{"formula": "VSiO3", "case": "(001)-cut slab, about 10 Å thick (on the ordered crystal's own axes), with S for the outermost O", "xc": "DFT-HSE06", "magnetization M [Bohr magnetons per atom]": 0.60}
{"formula": "Nb4CrN5", "sg": "I4/m", "case": "(001) face, 4.3 Å film", "xc": "DFT-r2SCAN", "magnetization M [Bohr magnetons per atom]": 0.33}
{"formula": "VO2", "sg": "Cmcm", "case": "(110) face, 14.0 Å film", "xc": "DFT-r2SCAN", "magnetization M [Bohr magnetons per atom]": 0.33}
{"formula": "VMnAl2", "case": "(110)-cut slab, about 12 Å thick, with In for the outermost Al", "xc": "BEEF-vdW", "remark": "doubtful", "magnetization M [Bohr magnetons per atom]": 0.16}
{"formula": "tetragonal Heusler MnRh2Sb", "xc": "DFT-PBEsol", "magnetization M [Bohr magnetons per atom]": 1.04}
{"formula": "Mn6BGe2", "sg": "P-62m", "xc": "DFT-r2SCAN", "magnetization M [Bohr magnetons per atom]": 2.09}
{"formula": "ZrCoPt2", "sg": "I4/mmm", "xc": "DFT-PBEsol", "magnetization M [Bohr magnetons per atom]": 0.35}
{"formula": "MnSi2", "sg": "I4/mmm", "xc": "PBEsol+SOC", "magnetization M [Bohr magnetons per atom]": 0.30}
{"formula": "Co2Pt", "case": "(001)-cut slab, about 11 Å thick, with Fe for the outermost Co", "xc": "DFT-HSE06", "magnetization M [Bohr magnetons per atom]": 1.70}
{"formula": "PdNi2", "sg": "Immm", "case": "(100) surface, 5.2 Å film", "xc": "DFT-PBEsol", "magnetization M [Bohr magnetons per atom]": 0.59}
{"formula": "U3O8", "sg": "Cmmm", "case": "(100) face, 6.9 Å film", "xc": "HSE12", "magnetization M [Bohr magnetons per atom]": 0.18}
{"formula": "VTe3", "sg": "P21/m", "xc": "vdW-DF-C09", "magnetization M [Bohr magnetons per atom]": 0.13}